Calculated properties

Calculations on a free-standing 1.78 nm thick (111) film of OsSi in Pm-3m (21 atomic layers, both faces Si-terminated) with DFT (r2SCAN) yield a separation of atomic planes 1 and 2 from the top after relaxation of 0.850 Å, a separation of atomic planes 2 and 3 from the top after relaxation of 0.603 Å and a separation of atomic planes 3 and 4 from the top after relaxation of 1.065 Å. With HSE06 ΔSCF on r²SCAN+rVV10 geometries, we obtain for a C atom (in C9H17HfN2; bonded to H, 2 C and Hf; one of 5 alike) of reacted HfCp(NMe2)3 (split into C9H17HfN2 (on Ge) and C2H6N (on Si)) on buckled-dimer Si0.5Ge0.5(100)p(2×2) surface without adsorbates (coverage 0.82 per nm²) (remark: its lab check passed, but had no case like this; one random arrangement of the alloy; other products may be lower) a C 1s BE (vs. E_vac of the adsorbate-free surface, one-point calibration to experiment) of 289.88 eV. With r²SCAN on r²SCAN+rVV10 geometries, we obtain for an F atom (bonded to 3 Pd of the surface; one of 2 alike) of reacted ClF3 (split into Cl (on Pd) and 3 × F (on Pd)) on pristine palladium (111) substrate (coverage 0.95 per nm²) (remark: other products may be lower) a Bader charge on F in the ground state of -0.62 e, a Bader charge on core-ionised F, counting the hole's positive charge of -0.04 e, an increase in the adsorbate's Bader electron population with the core hole (an overestimate of the charge transfer) of 0.47 and an initial-state F 1s CLS range over like atoms (max − min) of 0.18 eV. With HISS, we obtain for a complex of carbon replacing oxygen and an interstitial hydrogen atom in alpha-Al2O3 in R-3c (net spin 1 μB at charge +2 and 0 μB at charge +1, in a metastable form at charge +2) (remark: one charge is never the lowest (negative U)) a total mass-weighted distortion ΔQ (+2/+1) of 1.86 amu^½ Å and a peak atomic displacement for the +2/+1 charge-state pair of 0.47 Å. Calculations on a Co atom (in C12H10Co2O6; bonded to 6 C and Co) of reacted dicobalt hexacarbonyl tert-butylacetylene (rearranged) on bare, unpassivated (-111) surface of the monoclinic polymorph of HfO2 (coverage 0.76 per nm²) with r²SCAN ΔSCF on r²SCAN+rVV10 geometries (remark: not checked against measurements; other products may be lower; less sure for a transition metal in a compound) yield an initial-state part of the Co 2p3/2 shift (relative to Co bonded to 5 C and Co in gaseous CCTBA) of 0.82 eV. Calculations on a shorted capacitor of polar (Pca21) Hf0.5Zr0.5O2 (111) between Rh(111) electrodes (6 cation planes thick, ordered alloy, fcc Rh strained to fit the film, abrupt single-domain model, polarization counted from cubic fluorite, with 1/2 O removed and 1/2 F added for each outermost cation at its top interface, at the top electrode) with TASK on r²SCAN+rVV10 geometries (remark: the same calculation in r2SCAN+rVV10 missed its lab check; includes any change in the interface's bonding) yield a change in electron Schottky barrier height on polarization reversal (P away from minus toward the electrode) of -0.27 eV. With DFT (r2SCAN), we obtain for cleavage through a sheet of Ge on Mo sites in the (100) plane of Mo in Im-3m (2.52 Ge per nm² or 1 per 4 primitive cells of the plane, neutral cell, cut between atomic planes 1.58 Å apart, with Ge on the relaxed surface after cleaving) (remark: r2SCAN probably overstates the clean faces' magnetism) a work function φ (of the face with Ge) of 3.70 eV. With DFT-PBEsol, we obtain for the (7 -1 1) surface of Co in Fm-3m (unreconstructed, vicinal to (100)) (remark: not checked against measurements) a work function φ of 4.66 eV. With r²SCAN+rVV10, we obtain for a shorted capacitor of polar (Pca21) Hf0.5Zr0.5O2 (001) between Ti-ended TiN(111) electrodes (8 cation planes thick, ordered alloy, rock-salt TiN strained to fit the film, abrupt single-domain model, polarization counted from cubic fluorite, polarized from bottom to top, with one added H atom between cation planes 1 and 2 from the bottom, one per 79 Å², neutral cell, planes counted from the interface that the polarization points away from) (remark: not checked against measurements; the defect may be spread over several sites; the film became distorted at an interface) a PDOS of cation plane 7 at the Fermi level of 0.060 per eV per cation and a PDOS of cation plane 8 at the Fermi level of 0.33 per eV per cation. With dielectric-dependent r²SCAN hybrid on r²SCAN geometries, we obtain for O on Sb's site at the Ga core of the 30° Shockley partial in GaSb in F-43m (Burgers vector 1/6⟨112⟩, line along ⟨110⟩, glide plane (111), core structure: glide set, with its core atoms paired along the line, one defect per 17.3 Å of line) (remark: the same calculation in r2SCAN missed its lab check in Si; includes the potential of a charged line, which depends on the cell; an electronic state is unsure) a binding energy to the dislocation (positive = attractive) for a mid-gap Fermi level, charge state +1 at the core and -1 in the bulk of 1.02 eV. With LAK on r²SCAN geometries, we obtain for an O atom (bonded to 2 Ga and 1 Zn; 2.88 Å from the defect) at an O vacancy (charge 0; the missing O was bonded to 2 Ga and 1 Zn; nearest metals Ga at 1.5 Å, Ga at 1.6 Å, Zn at 1.6 Å, Zn at 3.7 Å and Ga at 3.8 Å) in amorphous Ga-Zn-O with Ga:Zn = 2:1 (remark: such values missed their lab check; a learned potential made the glass) a ¹⁷O C_Q of 5.64 MHz. Calculations on a complex of silicon replacing gallium and a nitrogen interstitial in wurtzite GaN (charge +1, Cs symmetry, local vibrational mode: the highest of 11, mainly a stretch of N-N) with DFT (r2SCAN) yield a harmonic ¹⁴N → ¹⁵N isotope shift for the defect N atom of -24.0 cm^-1 and a ¹⁴N → ¹⁵N isotope shift of the harmonic frequency for an N atom 1.35 Å from the defect N atom of -17.8 cm^-1. Calculations on ZrSSe (Se-Zr-S from the top) on PtSe2 in the AbC BcA stacking (sites lettered from the bottom, anions in capitals, strained to a common lattice) with optB86b-vdW (remark: not checked against measurements; sensitive to the choice of valence shells) yield an interlayer sliding energy measured from the AbC AbC registry of 24.81 meV per unit cell and a vertical separation between the closest atomic planes of neighboring layers of 3.032 Å. Calculations on the reaction Rh(cod)(Cp)* → Rh(cod)* + (Cp)* on Rh(211) precovered with 7.9 NH per nm² (1.78 nm² cell, cod: 1,5-cyclooctadiene) with r²SCAN+rVV10//rev-vdW-DF2 (remark: the same calculation in rev-vdW-DF2 missed its lab check on clean surfaces' barriers; the slab's lower magnetic state isn't used) yield an activation energy from the adsorbed reactant of 1.94 eV and a transition-state energy referenced to the vapour-phase reactant of 0.66 eV. With transition-state theory with Eckart tunneling on r²SCAN-D4//ωB97X-D3(BJ) (ωB97X-V for some structures), we obtain for the protonolysis reaction W(NH2)3Cl3(g) + NH3(g) → W(NH2)4Cl2(g) + HCl(g) (remark: the same calculation in ωB97M-V missed its lab check on rates) a log10 of the high-pressure-limit rate constant (cm³ molecule⁻¹ s⁻¹) at 100 °C of -17.8, a log10 of the high-pressure-limit rate constant (cm³ molecule⁻¹ s⁻¹) at 200 °C of -16.7, a log10 of the high-pressure-limit rate constant (cm³ molecule⁻¹ s⁻¹) at 300 °C of -16.1 and a log10 of the high-pressure-limit rate constant (cm³ molecule⁻¹ s⁻¹) at 400 °C of -15.6. With r²SCAN with semicore states, we obtain for an In atom (bonded to 5 O at 2.11 to 2.31 Å) in amorphous In-Ga-O with In:Ga = 1:2 (defect-free, quenched sample 6) (remark: such values missed their lab check, which had only other elements; a learned potential made the glass) a ¹¹⁵In quadrupolar coupling constant C_Q of 372 MHz.